Simulation summary

BaSrCuO2Se [I4/mmm] by PET-MAD-S 1.6 (machine-learned potential) → atomic volume 18.9 A^3/atom